crystal; symmetry; system; functional; remark; result
orthorhombic LaCoNi4; No. 65; double counting: fixed, kelvin: 600; r2SCAN+DMFT at 600 K with a fixed double counting, paramagnetic; -; E_g (DMFT, paramagnetic) 0.0 eV
tetragonal Ca2VO4; No. 139; double counting: following, kelvin: 600; r2SCAN+DMFT at 600 K, paramagnetic; -; "E_g (DMFT, paramagnetic) 0.0 eV; maximum persistent local moment μ_loc (one Cartesian component, paramagnetic DMFT) 0.62 μB; maximum instantaneous local moment along a single axis (DMFT) 1.55 μB"
orthorhombic Mn3V2O8; No. 64; double counting: following, kelvin: 600; r2SCAN+DMFT at 600 K, paramagnetic; -; "E_g (DMFT, paramagnetic) 2.2 eV; maximum persistent local moment μ_loc (one Cartesian component, paramagnetic DMFT) 4.77 μB; maximum instantaneous local moment along a single axis (DMFT) 4.80 μB"
monoclinic LiTi4O8; No. 8; double counting: fixed, kelvin: 600; r2SCAN+DMFT at 600 K with a fixed double counting, paramagnetic; -; "E_g (DMFT, paramagnetic) 0.0 eV; ratio of the DMFT effective mass to the band mass 1.28; maximum persistent local moment μ_loc (one Cartesian component, paramagnetic DMFT) 0.18 μB"
1:2 ordered perovskite Ba3CoTa2O9; -; double counting: following, kelvin: 600; r2SCAN+DMFT at 600 K, paramagnetic; -; "E_g (DMFT, paramagnetic) 3.8 eV; maximum persistent local moment μ_loc (one Cartesian component, paramagnetic DMFT) 2.88 μB; maximum instantaneous local moment along a single axis (DMFT) 2.90 μB"
MnTi2O4 spinel; -; double counting: following, kelvin: 600; r2SCAN+DMFT at 600 K, paramagnetic; -; "E_g (DMFT, paramagnetic) 0.0 eV; maximum persistent local moment μ_loc (one Cartesian component, paramagnetic DMFT) 4.76 μB; maximum instantaneous local moment along a single axis (DMFT) 4.79 μB"
cubic SrCu3Ru4O12; No. 204; double counting: fixed, kelvin: 600; r2SCAN+DMFT at 600 K with a fixed double counting, paramagnetic; -; "E_g (DMFT, paramagnetic) 0.0 eV; maximum persistent local moment μ_loc (one Cartesian component, paramagnetic DMFT) 0.75 μB; maximum instantaneous local moment along a single axis (DMFT) 1.66 μB"
MnFe3O5; Cmcm; double counting: fixed, bands: pbesol, kelvin: 600; PBEsol+DMFT at 600 K with a fixed double counting, paramagnetic; -; "E_g (DMFT, paramagnetic) 0.0 eV; maximum persistent local moment μ_loc (one Cartesian component, paramagnetic DMFT) 4.78 μB; maximum instantaneous local moment along a single axis (DMFT) 4.80 μB"
tetragonal spinel CuCr2O4; -; double counting: fixed, bands: pbesol, kelvin: 600; PBEsol+DMFT at 600 K with a fixed double counting, paramagnetic; perhaps too narrow; E_g (DMFT, paramagnetic) 0.9 eV
ZrMnSi; Pnma; double counting: fixed, kelvin: 600; r2SCAN+DMFT at 600 K with a fixed double counting, paramagnetic; -; "E_g (DMFT, paramagnetic) 0.0 eV; maximum instantaneous local moment along a single axis (DMFT) 2.59 μB"